Simulation summary

Cd3SeS2 in Cc by r2SCAN+rVV10 -> volume 26.1 Å³/atom